Computed values

compound & symmetry & system & functional & remark & result \\
\hline
ordered Hf$_{0.5}$Zr$_{0.5}$O$_{2}$ & Pc & tungsten substituting for hafnium, spin state with total moment 3 μB for defect charge -1 and 2 μB for defect charge -2 & DD-r2SCAN & one charge is never the lowest (negative U); such values missed their lab check & E$_{abs}$ for electron photoemission to the conduction band from q = -2 (vertical) 2.07 eV \\
AlN(0001), with NH2 on three in four of the top Al atoms and NH3 on the rest & - & reaction N-H* + Mo(NMe2)4 → N-Mo(NMe2)3* + HNMe2 (Mo(NMe2)4 = tetrakis(dimethylamido)molybdenum), 1.00 nm² cell & rev-vdW-DF2//r2SCAN+rVV10 & not checked against measurements; a structure isn't fully relaxed; its electronic state is in doubt; the polar slab has an unscreened field & reaction energy to the adsorbed products, relative to the separated reactants -0.40 eV; byproduct desorption energy, E$_{des}$ 0.35 eV \\
the product complex of the gas-phase ligand exchange IrCl3 + Al(CH3)3 → Ir(CH3)Cl2 + Al(CH3)2Cl & - & triplet & ωB97X-D3(BJ) & - & interatomic distance R(Ir-Cl) for the bond cleaved during the reaction 2.66 Å; Ir–Cl Mayer BO (bond cleaved in the reaction) 0.22; interatomic distance R(Al-C) for the bond cleaved during the reaction 4.02 Å; Al–C Mayer BO (bond cleaved in the reaction) 0.00; distance between the Ir and C atoms that become bonded in the reaction 2.03 Å; MBO of the Ir–C bond that forms in the reaction 1.05 \\
monoclinic ZrO2 & P21/c & Cu on Zr's site, charge +1, spin 1, about C1 symmetry, nucleus: O with 1 Cu at 1.84 Å and 2 Zr at 2.36 to 2.44 Å, with the most spin & PBEsol on HSE06 geometries & a lower, rearranged state exists & isotropic part of the ¹⁷O hyperfine tensor -12.8 MHz; A$_{dip}$(¹⁷O) (A∥ = A$_{iso}$ + 2A_dip) -32.9 MHz; quadrupolar coupling constant χ of oxygen-17 -3.93 MHz; ∫(ρ↑ − ρ↓) dV over the atom's Voronoi cell 0.563 electrons \\
aluminum diboride & P6/mmm & Fuchs–Sondheimer p = 0, no grain-boundary scattering, averaged over orientations & RPBE + a Boltzmann size-effect model & not checked against measurements; its bulk resistivity comes from a calculation that missed its lab check & ρ(295 K) of a square wire, w = h = 5 nm 22.9 μΩ cm; ρ(295 K) of a square wire, w = h = 10 nm 13.5 μΩ cm; ρ(295 K) of a square wire, w = h = 20 nm 8.65 μΩ cm; ρ(295 K) of a square wire, w = h = 50 nm 5.70 μΩ cm \\
atomic N adsorbed on Ru(0001), with a full layer of H in fcc hollows & - & coverage 0.99 per nm² & r2SCAN+rVV10 & at best metastable, as a reacted form is lower in r2SCAN+rVV10; a bond of the surface opens & net Bader charge of the adsorbate -0.79 e; ΔΦ 0.13 eV; absolute value of the Hirshfeld magnetic moment on the adsorbate 0.00 μB \\
Ru$_{2}$Al$_{3}$ & I4/mmm & 0.2 atomic percent excess ruthenium & PBEsol + transition-state theory with r2SCAN vibrations & the same calculation in r2SCAN missed its lab check on diffusion in compounds; uses lower magnetic states in which it wasn't relaxed; a lower path may exist & E$_{a}$ of the formula-unit net-transport diffusivity (not tracer) at 300 °C, ⊥ c 2.31 eV; log10 of the mass-transport (not tracer) diffusion coefficient of whole formula units in cm²/s at 100 °C in the basal plane -34.2; log10 of the mass-transport (not tracer) diffusion coefficient of whole formula units in cm²/s at 300 °C in the basal plane -23.3; log10 of the mass-transport (not tracer) diffusion coefficient of whole formula units in cm²/s at 400 °C in the basal plane -20.2 \\
H$_{2}$S adsorbate on a hydroxylated α-Al$_{2}$O$_{3}$(0001) surface with a bridging OH coverage of 15.3 per nm² & - & adsorbed without dissociation, 0.73/nm² & r2SCAN+rVV10 & - & closest H···O hydrogen-bonding contact, adsorbate S-H as donor 1.82 Å; largest-magnitude change in S-H bond length on adsorption (signed) 0.034 Å \\
an isolated pair of neutral Xe and Re atoms & - & lowest electronic state found, classical scattering by the repulsive part of the potential, by centre-of-mass energy & scalar-relativistic LDA & not checked against measurements & σ$_{m}$ at 100 eV 5.83 Å²; σ$_{m}$ at 300 eV 3.79 Å²; σ$_{m}$ at 1000 eV 2.17 Å²; σ$_{m}$ at 3000 eV 1.22 Å² \\
O vacancy near the amorphous SiO$_{2}$/amorphous InGaZnO$_{4}$ interface & - & layer: amorphous InGaZnO$_{4}$, distance from interface 1: 4.2 Å, bonded atoms: 1 Ga + 2 In, Fermi level: VBM of a-InGaZnO$_{4}$, reference: O$_{2}$ molecules & HSE06 & one site in one model; a nearby site is lower; a lower state of another sort isn't counted; a lower structure may be missing; not checked against measurements & E$_{form}$(q = +2) -1.74 eV \\
InClI⁻ + Cl dissociation channel of electron attachment to an isolated InCl$_{2}$I molecule & - & - & ωB97M-V//ωB97X-D3(BJ) & not checked against measurements & thermochemical threshold at 0 K 0.36 eV \\
cobalt disilicide & Fm$\bar{3}$m & Li solute, rich conditions defined by equilibrium with the elemental solids or by vacancy formation energies falling to zero, other intermetallic or compound phases disregarded & r2SCAN & not checked against measurements & equilibrium activation energy for diffusion by the interstitial mechanism, relative to its most stable site (Co-rich limit) 2.59 eV; equilibrium activation energy for diffusion by the interstitial mechanism, relative to its most stable site (Si-rich limit) 2.59 eV \\
zinc-blende GaAs & F-43m & vacancy on As's site, charge +1, no free-carrier scattering, 1e20 defects/cm³ & HSE06 (partly with r2SCAN force constants) + T-matrix and Boltzmann transport & the same calculation in r2SCAN missed its lab check on dopants that give free carriers; the defect's scattering is probably a little low; a lower structure may have been missed; this charge state may not be the stable one & phonon thermal conductivity at 200 K 21.9 W m⁻¹ K⁻¹; phonon thermal conductivity at 400 K 13.9 W m⁻¹ K⁻¹; phonon thermal conductivity at 600 K 10.4 W m⁻¹ K⁻¹ \\
monoclinic hafnia & - & tantalum substituting for hafnium & HSE06 & this method missed its lab check on levels & free-to-bound emission linewidth at 300 K (hole capture in charge state 0) 0.65 eV \\
COH on the Si-terminated PtSi(011) surface (axes b < a < c) & - & - & r2SCAN+rVV10//rev-vdW-DF2 & the same calculation in rev-vdW-DF2 missed its lab check; the surface itself rearranges & formation energy relative to CH$_{4}$(g), H$_{2}$O(g) and H$_{2}$(g) 2.67 eV \\
reaction H$_{2}$O + SiF(OH)$_{2}$(OSiH$_{3}$) → HF + Si(OH)$_{3}$(OSiH$_{3}$) in aqueous solution & - & 1 M undissociated species in pure water, implicit solvent only & LC-ωPBE-D3(BJ)/SMD//B3LYP-D4 & checked against only a few measurements; the continuum hydrates HF too weakly & free energy of reaction ΔG$_{r}$ (T = 25 °C) 31.8 kJ/mol \\